First-principles data

r²SCAN gives Rb2Au3Ga2 (No. 14) an enthalpy of formation of -0.33 eV per atom.

r²SCAN+U gives NaV4O9 (No. 7) (remark: the magnetic order is undecided) a magnetization M of 0.07 Bohr magnetons per atom.

r²SCAN+U+rVV10 predicts that CrSe2 (No. 164) has an energy of exfoliation of 29.8 meV Å⁻² and an exfoliation energy excluding the vdW contribution of 12.7 meV Å⁻².

r²SCAN+U gives KFeTi3O8 (Cm) a compression modulus of 138 GPa.

r²SCAN predicts that Ca2AgGe2 (C2/m) has a compression modulus of 57 GPa.

r²SCAN predicts that the ZnHfN2 (120) surface (No. 33) has a surface formation energy of 1.83 J m⁻².

HSE06+D3 predicts that KGe2N3 (No. 36) has an atomic volume of 12.7 Å³/atom.

r²SCAN+rVV10 predicts that Ti8Sn (I4/mmm) has an atomic volume of 17.6 Å³/atom.

DD-r²SCANH with spin-orbit coupling predicts that Ba2OTe (No. 129) has a computed band-gap energy of 3.07 eV. As measured, Ba2OTe (P4/nmm) has an optical gap of 3.0 eV (approximate value).

r²SCAN+rVV10 gives CsMo3Cl7 (No. 163) a magnetization M of 0.00 Bohr magnetons per atom.

r²SCAN predicts that LiCo4O8 (No. 166) has a calculated density of 4.74 g cm⁻³, an energy relative to competing phases of 67 meV per atom and a cohesive energy (E_coh) of 4.59 eV per atom.

a search for surface states (r²SCAN) predicts that BiMg2O4 (No. 17) has a computed in-gap extent of unoccupied surface states below the bulk CBM of 0.00 eV, a computed band gap narrowing due to occupied surface states of 0.00 eV and a computed energy range of the band gap covered by surface states of 0.00 eV.

r²SCAN predicts that Cu4O(PO4)2 (No. 2) has a modulus of rigidity (G) of 42 GPa and a Young's modulus (Y) of 108 GPa.

r²SCAN gives the (11-22) surface of Ti2Ni3Si (P63/mmc) a surface formation energy of 2.37 J m⁻².

r²SCAN gives Ca4Fe9O17 (C2) a modulus of rigidity (G) of 61 GPa and a Young's modulus (Y) of 161 GPa.

r²SCAN gives Ta3Hg2N (P4132) a magnetization M of 0.00 Bohr magnetons per atom.

r²SCAN+rVV10 predicts that Rb2CaBr4 (No. 139) has a calculated density of 3.31 g cm⁻³, an energy relative to competing phases of 38 meV per atom and a cohesive energy (E_coh) of 3.52 eV per atom.

r²SCAN gives Co3Ge5Si (No. 12) a compression modulus of 119 GPa.

the study of adsorption in HSE06+D4 (starting from r²SCAN's structures) predicts that the BaS3 (101) surface (No. 113) has a hydrogen adsorption energy E_ads at the HSE06-D4 level of 0.45 eV.

r²SCAN predicts that the CaNiAl4 (021) surface (No. 63) (nonmagnetic calculation) has an electron work function of 3.47 eV.

r²SCAN predicts that the Hf2ZrN (100) surface (No. 65) has a surface formation energy of 1.89 J m⁻².

r²SCAN+rVV10 predicts that Pu2Al3Ge3 (No. 47) has a compression modulus of 85 GPa.

r²SCAN gives Ba2InSbO6 (No. 164) (nonmagnetic calculation) a calculated density of 6.81 g cm⁻³ and a cohesive energy (E_coh) of 4.98 eV per atom. Experimentally, Ba2InSbO6 (tetragonal) has a density of 7.33 g/cm³.

r²SCAN predicts that BaPdSn3 (No. 107) has a calculated density of 7.29 g cm⁻³, an energy relative to competing phases of -55 meV per atom, a cohesive energy (E_coh) of 3.86 eV per atom and a density of states at the Fermi energy of 0.35 per eV per atom.

r²SCAN gives the dhcp Sm (10-12) surface a hydrogen adsorption energy calculated with the r²SCAN functional of -1.05 eV, a sulfur adsorption energy calculated with the r²SCAN functional of -4.16 eV and a hydrogen adsorption energy minus sulfur adsorption energy with the r2SCAN meta-GGA functional of 3.11 eV.

r²SCAN gives the (301) surface of Ta7Nb8IrC16 (P-1) a surface formation energy of 1.56 J m⁻².

PBEsol predicts that interstitial fluorine in Dy2FeN3 (No. 71) (remark: 4f moments left out) has a ΔM_tot of the cell on adding one F atom of 0.62 μB.

r²SCAN predicts that the Sn7SbO16 (101) surface (No. 71) has a surface formation energy of 1.14 J m⁻².

r²SCAN gives the (11-28) surface of SmNiP (P63/mmc) (no spin) a surface formation energy of 1.45 J m⁻².

evGW0 from r²SCAN gives CoNbO4 (No. 12) a minimum direct band gap (evGW0) of 2.19 eV.

r²SCAN predicts that the Ra2CuScO4 (100) surface (No. 123) has a surface formation energy of 0.92 J m⁻².

PBEsol predicts that the (0001) surface of ZrB (R-3m) has a surface formation energy of 1.73 J m⁻².